DFT results

crystal & space group & system & method & remark & result \\
\hline
amorphous mixed oxide of indium, gallium and zinc in the atomic proportions 5:1:6 & - & O atom (bonded to 2 In and 1 Zn; to 3 In and 1 Zn without the defect; 3.11 Å from the defect) at interstitial H (charge +1; as a hydroxyl; nearest metals Zn at 2.5 Å, Zn at 2.6 Å, In at 2.7 Å, In at 3.0 Å and Zn at 3.3 Å) & DFT (r2SCAN) & not checked against measurements; a learned potential made the glass; without the cell's charged background, about 0.2 eV higher per unit of positive charge; with the core hole its sign may differ & O 1s binding energy shift without final-state effects, relative to the O average in the defect-free film -0.34 eV; initial-state O 1s core-level binding energy shift relative to the same atom in the defect-free structure -0.71 eV \\
amorphous SiOCN with 11% H (modelled as Si40O40N18C10H14) & - & one Ne atom, at one cell's bottleneck, in a ring of 9 Si, 1 C, 3 N and 5 O atoms, centred 2.07 Å from the nearest atom of the undisturbed glass, closest contact Ne to H 2.28 Å & r2SCAN+rVV10 & the glass is a bond-switching model & distance covered in the barrier-crossing hop 8.4 angstrom; max net atomic shift over the hop (glass atoms only) 0.1 angstrom; saddle-point energy of that single hop relative to its higher-energy endpoint (lower-precision settings) 0.48 eV; diffusion barrier of that individual hop from its more stable site, with coarser settings 0.48 eV \\
aqueous-phase Si–N bond breaking by NH$_3$ in silicon nitride modeled by the Si(NH$_2$)$_2$F-NHSiH$_3$ cluster & - & explicit solvation by 3 further H2O, 1 mol dm⁻³ etchant, by an associative mechanism & DLPNO-CCSD(T)/CBS//B3LYP-D4 plus ωB97M-V/SMD solvation & this method missed its lab check; in ωB97M-V/SMD it lies below a neighboring minimum, so is no barrier from that side & Gibbs free energy of the fourth transition state (H transfer) relative to the separated reactants at 25 °C 74.7 kJ mol⁻¹ \\
the gas-phase ion-pair formation e⁻ + ZnF2 → ZnF⁺ + F⁻ + e⁻ & - & - & ωB97M-V//ωB97X-D3(BJ) & not checked against measurements & 0 K thermochemical limit for the reaction 11.17 eV \\
2×1-reconstructed Si(100) surface with each dimer atom capped by a single hydrogen atom & - & reaction Si-H* + Si2H6 → Si-SiH3* + SiH4 (ligand exchange on a hydrogen-ended surface), 1.18 nm² supercell & HSE06-D3(BJ)//r2SCAN+rVV10 & its k-points omit Γ, so the gap may be too wide & vacuum-aligned lowest empty level of the slab after reaction and purge of any gaseous product -3.38 eV \\
BN* dissociation to B* and N* on the Si-terminated (112) surface of tetragonal WSi$_2$ & - & - & harmonic transition-state theory on RPBE//rev-vdW-DF2 & the surface itself rearranges & log10(k$_f$/s⁻¹) at 200 °C -1.2; log10(k$_f$/s⁻¹) at 300 °C 1.3; log10(k$_f$/s⁻¹) at 400 °C 3.0 \\
wurtzite-structure Al$_{0.75}$Sc$_{0.25}$N with 2.08% of its cation sites occupied by Lu & - & zero stress, one Al$_{35}$Sc$_{12}$LuN$_{48}$ special quasirandom structure (SQS) & DFT-PBEsol & not checked against measurements & unit-cell parameter a 3.237 angstrom; c-axis lattice parameter 5.003 angstrom \\
ClF$_3$ adsorbed on TiN(111) with a full monolayer of O at the next N lattice sites and 1/3 ML H bonded to the O & - & coverage 1.08 per nm², reacted: split into Cl (on Ti), 2 × F (on Ti) and HF (with H from the surface, unbound), 3 Cl-F bonds opened & r2SCAN+rVV10 & not checked against measurements; an idealized termination & reactive adsorption energy E$_{ads}$ vs. gas-phase adsorbate (more negative = stronger binding) -10.52 eV \\
adlayer of Me-amd on Ni/Si-terminated NiSi(010) (axes b < a < c) & - & 1.73 nm² cell, Me-amd: N,N'-dimethylacetamidinate & r2SCAN+rVV10//rev-vdW-DF2 & not checked against measurements & ΔE$_f$ per adsorbate at θ = 0.6 nm⁻² (ref. CH$_4$(g), NH$_3$(g), H$_2$(g)) 2.40 eV; ΔE$_f$ per adsorbate at θ = 1.2 nm⁻² (ref. CH$_4$(g), NH$_3$(g), H$_2$(g)) 2.51 eV; ΔE$_f$ per adsorbate at θ = 1.7 nm⁻² (ref. CH$_4$(g), NH$_3$(g), H$_2$(g)) 2.63 eV; ΔE$_f$ per adsorbate at θ = 2.3 nm⁻² (ref. CH$_4$(g), NH$_3$(g), H$_2$(g)) 2.76 eV; ΔE$_f$ per adsorbate at θ = 2.9 nm⁻² (ref. CH$_4$(g), NH$_3$(g), H$_2$(g)) 2.89 eV; ΔE$_f$ per adsorbate at θ = 3.5 nm⁻² (ref. CH$_4$(g), NH$_3$(g), H$_2$(g)) 3.13 eV \\
HfCp(NMe2)3 adsorbed on α-cristobalite SiO2(101) with 4.9 Si-CH3 per nm² & - & associative (non-dissociative) adsorption at 0.61 nm⁻² & r2SCAN+rVV10 & - & total Bader charge summed over the adsorbate atoms, net of nuclear charge 0.02 e; E$_{vac}$(after adsorption) − E$_{vac}$(before adsorption) -0.01 eV \\
Sr in place of Hf paired with a vacancy of O at the 180° domain wall on (100) in polar orthorhombic (Pca21) HfO2 & - & with the tetragonal pattern reversed and the polar layers in register, charge 0, defect at (0, 0, 0) and (0.25, -0.25, 0.25) of the non-polar parent's cell, 3-fold O site, one defect per 51 Å² of wall, wall moving with oxygen crossing the cation plane & PBEsol on r2SCAN+rVV10 geometries & not checked against measurements & DW migration barrier, defect-free, same wall area 0.103 eV \\
β-Mo$_2$N(001) surface reaction MoO(OH)(ad) + H(ad) → MoO(ad) + H$_2$O(ad) (Mo/N termination) & - & - & r2SCAN+rVV10//rev-vdW-DF2 & the same calculation in rev-vdW-DF2 missed its lab check; the program warned about an electronic state; the saddle is only one stage's, and another may be higher; DFT didn't follow the whole path & reaction barrier referenced to the separately adsorbed reactants 2.37 eV \\
reaction RuCp2(g) + CH3CH2OH(g) → Ru(s) + 2 CpH(g) + CH3CHO(g) & - & - & ωB97M(2) with measured sublimation enthalpies & the same calculation in ωB97M-V missed its lab check & reaction enthalpy ΔH at T = 298 K 1.61 eV \\
LaIr$_4$B$_4$ & P4$_2$/n & r2SCAN-relaxed structure & hybrid DFT (HSE06) & - & areal ballistic conductance for transport normal to the (001) plane 0.375 ×10¹⁵ S/m²; areal ballistic conductance for transport normal to the (100) plane 0.137 ×10¹⁵ S/m²; areal ballistic conductance for transport normal to the (110) plane 0.141 ×10¹⁵ S/m²; areal ballistic conductance for transport normal to the (101) plane 0.339 ×10¹⁵ S/m²; areal ballistic conductance for transport normal to the (111) plane 0.312 ×10¹⁵ S/m² \\
the gas-phase dissociation SiMeBr3⁻ → SiMeBr2 + Br⁻ & - & - & ωB97M-V//ωB97X-D3(BJ) & not checked against measurements & ΔE$_{diss}$(0 K) 1.46 eV \\
aqueous Si-C hydrolysis of low-k OSG (cluster model SiF$_3$-CH$_3$) & - & no further explicit waters, etchant at 1 mol/L, direct path with no adduct & B3LYP-D4/C-PCM & this method missed its lab check & free energy rise between the two structures that determine the ωB97M-V barrier (25 °C) 206.1 kJ mol⁻¹ \\
bare (0001) surface of α-Al$_2$O$_3$ & - & C atom (bonded to 3 H and Al, and to Al of the surface; one of 2 alike) of intact adsorbed AlMe2(OiPr), adsorption density 0.73 nm⁻² & r2SCAN on r2SCAN+rVV10 geometries & at best metastable, as a reacted form is lower & ground-state partial charge on C from Bader analysis -0.83 e; q$_{Bader}$(C) with the core hole (hole charge included) -1.41 e; increase in the adsorbate's Bader electron population with the core hole (an overestimate of the charge transfer) 0.16; CLS_max − CLS_min for C 1s over like atoms (initial state) 0.15 eV \\
amorphous ternary oxide containing indium and gallium in a mole ratio of 1 to 1 & - & O atom (bonded to 1 In and 2 Ga; 3.80 Å from the defect) at interstitial H (charge -1; as H on metal; nearest metals Ga at 1.6 Å, Ga at 2.5 Å, Ga at 2.5 Å, In at 2.9 Å and Ga at 3.2 Å) & DFT (r2SCAN) & such values missed their lab check; a learned potential made the glass; usually not the lowest form at this charge & ¹⁷O quadrupole coupling constant (C_Q) 5.29 MHz; asymmetry parameter of the nuclear quadrupole interaction 0.77 \\
gaseous WF4 & - & name: tungsten tetrafluoride & binary-encounter-Bethe (BEB) theory on Hartree-Fock orbitals with an ωB97M-V threshold & not checked against measurements; Hartree-Fock's electronic state may differ from DFT's & k$_{iz}$ (Maxwellian, T$_e$ = 2 eV) 9.2e-17 m³/s; k$_{iz}$ (Maxwellian, T$_e$ = 3 eV) 7.3e-16 m³/s; k$_{iz}$ (Maxwellian, T$_e$ = 5 eV) 5.2e-15 m³/s; k$_{iz}$ (Maxwellian, T$_e$ = 10 eV) 3.3e-14 m³/s \\
the aqueous cleavage of the Si-C bond of Si(OH)3-CH2SiH3 (a cluster model of SiC or SiCO) by OH⁻ & - & 3 further explicit waters, etchant at 1 mol/L, associative path & ωB97M-V/C-PCM//B3LYP-D4 & this method missed its lab check & ΔG of the reactant complex vs. separated reactants (25 °C) -8.7 kJ mol⁻¹; Gibbs free energy of the first transition state (Si-O bond formation) relative to the separated reactants at 25 °C 41.3 kJ mol⁻¹; ΔG(separated reactants → intermediate adduct) at 25 °C 26.0 kJ mol⁻¹; Gibbs free energy change ΔG on going from the separated reactants to the second TS (Si–C scission and hydrogen transfer) at 25 °C 80.0 kJ mol⁻¹; Gibbs energy ΔG of the post-reactive complex relative to the reactants at infinite separation (25 °C) -90.6 kJ mol⁻¹ \\
amorphous InGaZnO4 & - & O atom (neighbours Zn at 1.91 Å (which has 4 O), In at 2.05 Å (5 O), In at 2.07 Å (6 O), Zn at 2.44 Å (4 O); 2.58 Å from the defect) at an O vacancy holding two H (charge 0; as two H on metals; the missing O was bonded to 2 In, 1 Ga and 1 Zn; nearest metals Ga at 2.1 Å, In at 2.2 Å, Zn at 2.3 Å, In at 2.5 Å and Zn at 3.2 Å) & r2SCAN ΔSCF & not checked against measurements; a learned potential made the glass & O 1s core-level shift (CLS) from the mean O binding energy in the pristine film -0.77 eV \\
cleavage of the Ti–O bond by HCl in water for the TiF$_3$-OTi(OH)$_3$ cluster model of TiO$_2$ & - & 3 additional explicit water molecules, 1 M preassociated etchant, incoming ligand binds to the metal first & ωB97M-V/C-PCM//B3LYP-D4 & this method missed its lab check; the change with temperature is unreliable; the metal has fewer neighbors than in many solids, so may react far more easily than its film; the metal may hold too few waters; ωB97M-V's barriers on metals are below measured ones; forms with a further bridge, which can be much lower, were left out & common logarithm of the transition-state theory (TST) rate per bond per second with 1 molar pre-associated etchant at 80 °C 4.5 \\
amorphous Si3N4 with 4.3 NH2 and 4.3 NH per nm² & - & reaction Mo(MeCp)(CO)2(NO) → Mo(MeCp)(CO)(NO)* + CO (Mo(MeCp)(CO)2(NO) = dicarbonyl(methylcyclopentadienyl)(nitrosyl)molybdenum) at a full inhibitor layer of acetic acid (bound by AcOH + NH2* → C2H3O2* + NH3; 4.3 per nm²), less one molecule per cell,, 1.16 nm² cell, gas at 10 Pa & transition-state theory on optB88-vdW//r2SCAN+rVV10 & not checked against measurements; its edge-sharing tetrahedra may be unusually reactive; one patch of a glass that a learned potential made; the slab has a lower form; with estimated vibrations & log10 of the rate constant from the adsorbed state in s⁻¹ at 250 °C -4.4 \\
CH$_2$C(CH)CH$_2$/ε-TaN(10$\bar{1}$1) (N-terminated surface) & - & - & rev-vdW-DF2 & - & shortest C–Ta bond length between adsorbate and surface 2.15 angstrom; d$_{max}$(C-H) within the adsorbate 1.10 angstrom; d$_{max}$(C-C) within the adsorbate 1.46 angstrom \\